First-principles data

crystal, symmetry, functional, energy of mixing from Cs2PbCl6 and Cs2SnCl6 in the Fm-3m structure [meV/atom]
Cs4SnPbCl12, P4/mmm, PBEsol, 0.060